Simulation summary

With GGA-PBE, we obtain for 2H-SiC in P63mc (started as wurtzite) an energy relative to the P3m1 structure of 3.24 meV/atom.